## Mg solute atom at the [11̄0]-axis Σ11 symmetric tilt CSL boundary on the (332) plane of fcc Cu, one solute per 1.20 nm² of boundary area
r²SCAN results
remark: not checked against measurements
solute segregation energy at the as-cleaved fracture surface, no redistribution to more stable sites, relative to a substitutional site in bulk Cu (negative means attraction to the surface): -0.70 eV

## polar orthorhombic (Pca21) HfO₂ with Sn on 6.25% of the cation sites, (111)-oriented film at -2% epitaxial strain, biaxial, one Hf₃₀Sn₂O₆₄ special quasirandom structure, uniform switching in which polar layers become spacers and vice versa
r²SCAN+rVV10 results
remark: another path to the same state is lower
transition-state cell volume normalised by the number of cation sites: 33.86 Å^3
calculated bandgap energy (at the transition state): 4.7 eV

## MgO [Fm3̄m], Zn interstitial, neutral charge state, defect density 1×10²⁰ cm⁻³
r²SCAN + T-matrix and Boltzmann transport results
remark: this method missed its lab check
average inverse phonon lifetime due to defects at 2 THz: 8.9 ns⁻¹
average inverse phonon lifetime due to defects at 3 THz: 440 ns⁻¹
average inverse phonon lifetime due to defects at 4 THz: 160 ns⁻¹
average inverse phonon lifetime due to defects at 6 THz: 280 ns⁻¹
average inverse phonon lifetime due to defects at 8 THz: 300 ns⁻¹
average inverse phonon lifetime due to defects at 12 THz: 310 ns⁻¹

## Al–F bond scission on Al-terminated NiAl(100) (*Al(N(CH₃)₂)F₂ → *Al(N(CH₃)₂)F + *F)
r²SCAN+rVV10//rev-vdW-DF2 results
remark: the same calculation in rev-vdW-DF2 missed its lab check
ETS − EIS, with the adsorbed reactant as initial state: 0.57 eV
transition-state energy relative to the gas-phase reactant: -2.81 eV

## adsorbate-free Rh (111) facet, C atom (bonded to H and 2 C, and to Rh of the surface; one of 4 alike) of intact adsorbed CpH, surface concentration Γ = 1.01 nm⁻²
RPBE ΔSCF on r²SCAN+rVV10 geometries results
remark: its lab check passed, but had no case like this
C 1s core-level binding energy relative to EF (calibrated against one experimental peak): 283.76 eV

## beta-Ga₂O₃, Ca-on-Ga substitution, charge 0, spin 1/2, on the Ga site with 6 O at a mean 2.00 Å, about C1 symmetry, nucleus: Ga with 6 O at 1.93 to 2.08 Å, 3.51 Å from the atom with the most spin
HSE results
e²qQ/h for ⁶⁹Ga: 8.23 MHz
electric field gradient asymmetry parameter: 0.30
atomic spin population (Voronoi partitioning): -0.001 electrons
PAW-sphere p spin population of the atom: -0.001 electrons

## SiHCl2 adsorbed on Si-terminated PtSi(011) (axes b < a < c) precovered with 3.8 CH2CHCH2 per nm², 1.58 nm² surface supercell
rev-vdW-DF2 results
net atoms-in-molecules (AIM) charge of the adsorbate: -0.23 e
change in work function due to adsorption: 0.36 eV
wavenumber of the stiffest harmonic adsorbate mode: 2131 cm⁻¹

## amorphous InGaZnO₄ surface with 6.9 OH groups per nm², band of the bend of OH bonded to In and Zr (the highest in wavenumber of 3 such; one mode per cell) at the reacting site after the step O-ZrCl3* + H2O → O-ZrCl2(OH)* + HCl (earlier: ZrCl4 binds at O-H and loses Cl as HCl), 1.2 nm² supercell
rev-vdW-DF2 results
remark: such values missed their lab check in r2SCAN+rVV10; one small patch, and a learned potential made the glass; other bonds also changed, which the equation doesn't show; the product may have lower forms
harmonic vibrational wavenumber ν̃: 1072 cm⁻¹